[DLPNO-CCSD(T)/CBS//B3LYP-D4 plus ωB97M-V/SMD solvation] aqueous reaction Si(OH)F2-OH + HF (Si-O bond cleavage), 3 additional explicit water molecules, 1 M etchant, associative pathway, not the lowest path found (remark: this method missed its lab check; the vibrations don't confirm a saddle): Gibbs energy of activation at 25 °C taken as the largest increase from the reactants or any preceding minimum = 47.4 kJ mol⁻¹
[r2SCAN-D4/SMD//B3LYP-D4] aqueous reaction TiF3-OSi(OH)3 + H3PO4 (Ti–O cleavage, Ti silicate cluster model), microsolvated by 3 extra waters, 1 mol/L etchant, metal binds the entering ligand first (remark: this method missed its lab check; the metal has fewer neighbors than in many solids, so may react far more easily than its film; the metal may hold too few waters; ωB97M-V's barriers on metals are below measured ones; forms with a further bridge, which can be much lower, were left out): Gibbs energy of activation at 25 °C taken as the largest increase from the reactants or any preceding minimum = 51.1 kJ mol⁻¹, common logarithm of the transition-state theory (TST) rate per bond per second in 1 molar etchant at 25 °C = 3.8